First-principles data

At the r2SCAN on HSE06 geometries level, a V_{O}-V_{In} pair in bixbyite indium oxide (charge 0, spin 1/2, on the In site with 6 O at a mean 2.19 Å, about C1 symmetry, nucleus: In with 6 O at 2.09 to 2.22 Å, 2.17 Å from the atom with the most spin) (remark: this charge is never the stable one) shows a NQCC of ¹¹⁵In of -150 MHz and an atomic spin population (Voronoi partitioning) of -0.009 electrons. According to DD-PBE0 on HSE06 geometries, a Zn_{Ga}-N_{O} pair in monoclinic InGaZnO4 (IGZO) (space group P2/m) (Ga and Zn ordered in rows, charge +3, spin 1/2, on the O site with 1 Ga and 3 In at a mean 2.15 Å, about C1 symmetry, nucleus: In with 5 O at 2.05 to 2.27 Å and 1 N at 2.28 Å, 2.28 Å from the atom with the most spin) has a NQCC of ¹¹⁵In of 149 MHz and an atomic spin population (Voronoi partitioning) of 0.009 electrons.